{"formula": "rock-salt AlN co-doped with 4.17 at.% Sr and 4.17 at.% Ge (cation basis)", "case": "stress-free, one quasi-random Al44Sr2Ge2N48 cell", "xc": "r2SCAN+rVV10", "effective coordination number (ECN) of Al": 5.8, "average bond length of Al [Å]": 2.032, "effective coordination number (ECN) of Ge": 6.0, "average bond length of Ge [Å]": 2.030, "effective coordination number (ECN) of Sr": 6.0, "average bond length of Sr [Å]": 2.295}
{"formula": "zinc blende AlN co-doped with 25% Be and 25% Ge on the cation sites", "case": "stress-free, one quasi-random Al24Be12Ge12N48 cell", "xc": "r2SCAN+rVV10", "effective coordination number (ECN) of Al": 3.9, "average bond length of Al [Å]": 1.876, "effective coordination number (ECN) of Ge": 3.9, "average bond length of Ge [Å]": 1.862, "effective coordination number (ECN) of Be": 3.8, "average bond length of Be [Å]": 1.795}